First-principles data

According to scalar-relativistic MP2, the P + Xe system (two neutral atoms in free space) (lowest-energy electronic solution found, vs. two non-interacting atoms) (remark: not checked against measurements) has an interaction energy ΔE_int at 1.6 Å of 17.55 eV, an interaction energy ΔE_int at 1.8 Å of 8.389 eV, an interaction energy ΔE_int at 2 Å of 4.309 eV, an interaction energy ΔE_int at 2.2 Å of 2.579 eV, an interaction energy ΔE_int at 2.4 Å of 1.920 eV and an interaction energy ΔE_int at 2.6 Å of 1.362 eV.
At the scalar-relativistic LDA level, the K + Pt system (two neutral atoms in free space) (lowest-energy electronic solution found, vs. two non-interacting atoms) (remark: not checked against measurements) shows an interaction energy ΔE_int at 0.3 Å of 8487.9 eV, an interaction energy ΔE_int at 0.35 Å of 5695.9 eV, an interaction energy ΔE_int at 0.4 Å of 3930.5 eV, an interaction energy ΔE_int at 0.45 Å of 2771.6 eV, an interaction energy ΔE_int at 0.5 Å of 2002.7 eV and an interaction energy ΔE_int at 0.6 Å of 1116.5 eV.
According to scalar-relativistic PBE0, an isolated pair of neutral Mg and Si atoms (lowest electronic state found, relative to the separate atoms) (remark: not checked against measurements) has an interaction energy ΔE_int at 2.4 Å of -1.096 eV.
At the scalar-relativistic PBE0 level, an isolated pair of neutral Ni and Zn atoms (lowest electronic state found, relative to the separate atoms) (remark: not checked against measurements) shows an interaction energy ΔE_int at 0.6 Å of 691.1 eV, an interaction energy ΔE_int at 0.7 Å of 410.6 eV, an interaction energy ΔE_int at 0.8 Å of 247.6 eV, an interaction energy ΔE_int at 0.9 Å of 148.9 eV, an interaction energy ΔE_int at 1 Å of 91.21 eV and an interaction energy ΔE_int at 1.1 Å of 56.54 eV.
At the scalar-relativistic r2SCAN level, the Ta + Tl system (two neutral atoms in free space) (lowest-energy electronic solution found, vs. two non-interacting atoms) (remark: not checked against measurements) shows an interaction energy ΔE_int at 1 Å of 332.4 eV and an interaction energy ΔE_int at 1.1 Å of 211.5 eV.
According to scalar-relativistic Hartree-Fock, the Cu + Bi system (two neutral atoms in free space) (lowest-energy electronic solution found, vs. two non-interacting atoms) (remark: not checked against measurements; lacks spin-orbit coupling, which matters here) has an interaction energy ΔE_int at 1.1 Å of 129.5 eV, an interaction energy ΔE_int at 1.2 Å of 82.07 eV, an interaction energy ΔE_int at 1.3 Å of 52.77 eV, an interaction energy ΔE_int at 1.4 Å of 34.40 eV, an interaction energy ΔE_int at 1.5 Å of 22.46 eV and an interaction energy ΔE_int at 1.6 Å of 14.64 eV.
At the scalar-relativistic CCSD(T) level, an isolated pair of neutral Ge and Rh atoms (lowest electronic state found, relative to the separate atoms) (remark: not checked against measurements) shows an interaction energy ΔE_int at 0.9 Å of 248.8 eV, an interaction energy ΔE_int at 1 Å of 157.1 eV, an interaction energy ΔE_int at 1.1 Å of 97.83 eV, an interaction energy ΔE_int at 1.2 Å of 59.26 eV, an interaction energy ΔE_int at 1.3 Å of 35.08 eV and an interaction energy ΔE_int at 1.4 Å of 19.94 eV.
At the scalar-relativistic Hartree-Fock level, an isolated pair of neutral Si and Au atoms (lowest electronic state found, relative to the separate atoms) (remark: not checked against measurements) shows an interaction energy ΔE_int at 0.25 Å of 10302.4 eV, an interaction energy ΔE_int at 0.3 Å of 6600.0 eV, an interaction energy ΔE_int at 0.35 Å of 4444.7 eV, an interaction energy ΔE_int at 0.4 Å of 3098.0 eV, an interaction energy ΔE_int at 0.45 Å of 2204.1 eV and an interaction energy ΔE_int at 0.5 Å of 1596.1 eV.
At the scalar-relativistic Hartree-Fock level, the Be + Al system (two neutral atoms in free space) (lowest-energy electronic solution found, vs. two non-interacting atoms) (remark: not checked against measurements) shows an interaction energy ΔE_int at 0.25 Å of 860.5 eV, an interaction energy ΔE_int at 0.3 Å of 617.3 eV, an interaction energy ΔE_int at 0.35 Å of 450.2 eV, an interaction energy ΔE_int at 0.4 Å of 331.3 eV, an interaction energy ΔE_int at 0.45 Å of 246.0 eV and an interaction energy ΔE_int at 0.5 Å of 184.8 eV.
At the scalar-relativistic MP2 level, the F + Hg system (two neutral atoms in free space) (lowest-energy electronic solution found, vs. two non-interacting atoms) (remark: not checked against measurements) shows an interaction energy ΔE_int at 0.6 Å of 611.6 eV, an interaction energy ΔE_int at 0.7 Å of 355.0 eV, an interaction energy ΔE_int at 0.8 Å of 214.0 eV, an interaction energy ΔE_int at 0.9 Å of 131.8 eV, an interaction energy ΔE_int at 1 Å of 81.93 eV and an interaction energy ΔE_int at 1.1 Å of 50.52 eV.
According to scalar-relativistic MP2, an isolated pair of neutral H and Re atoms (lowest electronic state found, relative to the separate atoms) (remark: not checked against measurements; lacks spin-orbit coupling, which matters here) has an interaction energy ΔE_int at 1 Å of 7.437 eV, an interaction energy ΔE_int at 1.1 Å of 3.415 eV, an interaction energy ΔE_int at 1.2 Å of 0.938 eV, an interaction energy ΔE_int at 1.3 Å of -0.514 eV and an interaction energy ΔE_int at 1.4 Å of -1.262 eV.
According to scalar-relativistic Hartree-Fock, the K + Sr system (two neutral atoms in free space) (lowest-energy electronic solution found, vs. two non-interacting atoms) (remark: not checked against measurements) has an interaction energy ΔE_int at 1.2 Å of 76.22 eV, an interaction energy ΔE_int at 1.3 Å of 55.37 eV, an interaction energy ΔE_int at 1.4 Å of 40.61 eV, an interaction energy ΔE_int at 1.5 Å of 30.14 eV, an interaction energy ΔE_int at 1.6 Å of 22.57 eV and an interaction energy ΔE_int at 1.8 Å of 12.93 eV.
According to scalar-relativistic CCSD(T), the Sr + Os system (two neutral atoms in free space) (lowest-energy electronic solution found, vs. two non-interacting atoms) (remark: not checked against measurements; lacks spin-orbit coupling, which matters here; less sure, as one determinant describes the pair poorly) has an interaction energy ΔE_int at 2.2 Å of -0.266 eV.
At the scalar-relativistic r2SCAN level, the F + F system (two neutral atoms in free space) (lowest-energy electronic solution found, vs. two non-interacting atoms) (remark: not checked against measurements) shows an interaction energy ΔE_int at 0.3 Å of 862.0 eV, an interaction energy ΔE_int at 0.35 Å of 596.4 eV, an interaction energy ΔE_int at 0.4 Å of 417.5 eV, an interaction energy ΔE_int at 0.45 Å of 295.1 eV, an interaction energy ΔE_int at 0.5 Å of 210.9 eV and an interaction energy ΔE_int at 0.6 Å of 109.3 eV.
According to scalar-relativistic ωB97M-V, an isolated pair of neutral Ca and Hf atoms (lowest electronic state found, relative to the separate atoms) (remark: not checked against measurements; lacks spin-orbit coupling, which matters here) has an interaction energy ΔE_int at 2.8 Å of 0.287 eV.
At the scalar-relativistic r2SCAN level, the Sc + Se system (two neutral atoms in free space) (lowest-energy electronic solution found, vs. two non-interacting atoms) (remark: not checked against measurements) shows an interaction energy ΔE_int at 0.6 Å of 702.8 eV, an interaction energy ΔE_int at 0.7 Å of 429.5 eV, an interaction energy ΔE_int at 0.8 Å of 275.6 eV, an interaction energy ΔE_int at 0.9 Å of 179.1 eV, an interaction energy ΔE_int at 1 Å of 115.4 eV and an interaction energy ΔE_int at 1.1 Å of 74.29 eV.
At the scalar-relativistic r2SCAN level, the V + Lu system (two neutral atoms in free space) (lowest-energy electronic solution found, vs. two non-interacting atoms) (remark: not checked against measurements; r2SCAN's free V atom has a configuration that isn't the lowest in CCSD(T)) shows an interaction energy ΔE_int at 1 Å of 122.2 eV, an interaction energy ΔE_int at 1.1 Å of 74.78 eV, an interaction energy ΔE_int at 1.2 Å of 46.27 eV, an interaction energy ΔE_int at 1.3 Å of 28.20 eV, an interaction energy ΔE_int at 1.4 Å of 16.74 eV and an interaction energy ΔE_int at 1.5 Å of 9.658 eV.
According to scalar-relativistic r2SCAN, the Xe + Re system (two neutral atoms in free space) (lowest-energy electronic solution found, vs. two non-interacting atoms) (remark: not checked against measurements; lacks spin-orbit coupling, which matters here) has an interaction energy ΔE_int at 3.25 Å of 0.154 eV, an interaction energy ΔE_int at 3.5 Å of 0.075 eV and an interaction energy ΔE_int at 3.75 Å of 0.032 eV.
At the scalar-relativistic LDA level, the Se + Zr system (two neutral atoms in free space) (lowest-energy electronic solution found, vs. two non-interacting atoms) (remark: not checked against measurements) shows an interaction energy ΔE_int at 1.3 Å of 45.14 eV, an interaction energy ΔE_int at 1.4 Å of 28.53 eV, an interaction energy ΔE_int at 1.5 Å of 16.52 eV, an interaction energy ΔE_int at 1.6 Å of 8.126 eV, an interaction energy ΔE_int at 1.8 Å of -1.259 eV and an interaction energy ΔE_int at 2 Å of -5.137 eV.
According to scalar-relativistic r2SCAN, the Rh + Ir system (two neutral atoms in free space) (lowest-energy electronic solution found, vs. two non-interacting atoms) (remark: not checked against measurements; lacks spin-orbit coupling, which matters here) has an interaction energy ΔE_int at 1.8 Å of 0.273 eV, an interaction energy ΔE_int at 2 Å of -2.808 eV and an interaction energy ΔE_int at 2.2 Å of -3.531 eV.
At the scalar-relativistic MP2 level, an isolated pair of neutral S and Br atoms (lowest electronic state found, relative to the separate atoms) (remark: not checked against measurements) shows an interaction energy ΔE_int at 0.4 Å of 2049.2 eV, an interaction energy ΔE_int at 0.45 Å of 1519.2 eV, an interaction energy ΔE_int at 0.5 Å of 1127.5 eV, an interaction energy ΔE_int at 0.6 Å of 624.9 eV, an interaction energy ΔE_int at 0.7 Å of 373.9 eV and an interaction energy ΔE_int at 0.8 Å of 239.8 eV.
According to scalar-relativistic CCSD(T), the Zn + W system (two neutral atoms in free space) (lowest-energy electronic solution found, vs. two non-interacting atoms) (remark: not checked against measurements) has an interaction energy ΔE_int at 0.35 Å of 7797.7 eV, an interaction energy ΔE_int at 0.8 Å of 434.1 eV and an interaction energy ΔE_int at 0.9 Å of 259.5 eV.
At the scalar-relativistic r2SCAN level, an isolated pair of neutral H and Mg atoms (lowest electronic state found, relative to the separate atoms) (remark: not checked against measurements) shows an interaction energy ΔE_int at 0.6 Å of 28.98 eV, an interaction energy ΔE_int at 0.7 Å of 19.52 eV, an interaction energy ΔE_int at 0.8 Å of 12.86 eV, an interaction energy ΔE_int at 0.9 Å of 8.105 eV, an interaction energy ΔE_int at 1 Å of 4.744 eV and an interaction energy ΔE_int at 1.1 Å of 2.410 eV.
According to scalar-relativistic Hartree-Fock, an isolated pair of neutral Sb and Cs atoms (lowest electronic state found, relative to the separate atoms) (remark: not checked against measurements) has an interaction energy ΔE_int at 0.8 Å of 809.0 eV, an interaction energy ΔE_int at 0.9 Å of 519.7 eV, an interaction energy ΔE_int at 1 Å of 337.5 eV, an interaction energy ΔE_int at 1.1 Å of 225.1 eV, an interaction energy ΔE_int at 1.2 Å of 154.6 eV and an interaction energy ΔE_int at 1.3 Å of 108.7 eV.